DFT results

Q: What does PBEsol give for Mg7Se2Te5 (R3m)?
A: The formation energy is -0.92 eV/atom.

Task: estimate the LDA result for tetragonal strontium calcium sulfide SrCaS6 (P-4, #81).
Answer: excess enthalpy over a mechanical mixture of P-421m SrS3 and P-421m CaS3 1.772 meV per atom

Task: estimate the PBEsol result for orthorhombic scandium tungsten oxide ScWO4 (Cmmm, #65) (using the DyWO4 cell parameters).
Answer: lowest optical phonon frequency at Γ (imaginary shown as negative) -43.15 cm-1

Task: estimate the r2SCAN result for orthorhombic Au-Al compound AuAl (Pnma, #62).
Answer: density of states N(E) averaged over approximately E_F ± 0.2 eV 0.223 states/eV per atom

Task: estimate the LC-ωPBE result for monoclinic Rb4H2O2BrCl (Pm, #6).
Answer: calculated band gap 10.50 eV

Q: What does SevenNet-l3i5 (machine-learned potential) give for tetragonal Mn-Co-In-Ga compound Mn2Co4In3Ga3 (I4/mmm, #139)?
A: The formation energy is 0.01 eV/atom.

Task: estimate the HSE06 result for monoclinic strontium calcium oxide SrCa3O8 (P2, #3).
Answer: D_calc 3.491 g cm⁻³, average distance from each atom to its closest neighbor 1.785 angstrom, lattice parameter a 6.842 angstrom, lattice parameter b 3.707 angstrom, c-axis length 7.107 angstrom and conventional unit cell angle β 117.6 deg

Q: What does SevenNet-0 (machine-learned potential) give for tetragonal Sc-Mn-Pd compound Sc3Mn2Pd (P4/mmm, #123) (remark: doubtful: it relaxed to a cell whose proportions differ from the given one's by over 8%)?
A: The Voigt–Reuss–Hill shear modulus is 21.87 GPa, the aggregate Young's modulus Y (VRH) is 60.31 GPa, the C11 is 113.5 GPa, the C12 is 64.32 GPa, the C13 is 69.70 GPa and the C33 is 113.4 GPa.

Task: estimate the r2SCAN+SOC result for rhombohedral GaGeBi (R-3m, #166).
Answer: density of states N(E) averaged over approximately E_F ± 0.2 eV 0.141 states/eV per atom

Task: estimate the PBEsol result for monoclinic cesium rubidium lithium antimonide CsRbLiSb (P21/m, #11).
Answer: volume 39.7 Å3/atom

Q: What does r2SCAN give for tetragonal CaSr2GeO (P4/mmm, #123)?
A: The D_calc is 4.189 g cm⁻³, the average distance from each atom to its closest neighbor is 2.654 angstrom, the mean bond length at the Ca site for 2-fold coordination is 2.395 angstrom and the mean bond length at the Sr site for 2-fold coordination is 2.508 angstrom.

Q: What does LDA give for monoclinic Sr2Ge4Te5S (C2/m, #12)?
A: The formation energy is -0.62 eV/atom.